When N diffusion along the coincidence interface of Cu(111) with O-terminated α-quartz SiO2(0001) (matched at 4:1 surface cells, rotated by 0°, SiO2 strained by 2.8% and 2.8%) is calculated with r2SCAN (remark: this method missed its lab check; an idealized interface; some host atoms leave their sites in the lowest form), the diffusion barrier of interstitial N along [-101] is 0.55 eV and the diffusion barrier of interstitial N along [1-21] is 0.55 eV.